Calculated properties

Compound, Space group, Case, Theory, Thermoelectric power at 300 K and a carrier density of 1e+18 cm⁻³ [uV/K], Thermoelectric power at 300 K and a carrier density of 1e+19 cm⁻³ [uV/K], Thermoelectric power at 300 K and a carrier density of 1e+20 cm⁻³ [uV/K]
orthorhombic Ag2HgSnS4, "Pmn21, no. 31", electron transport, HSE06 + spin-orbit coupling, -245, -89, -25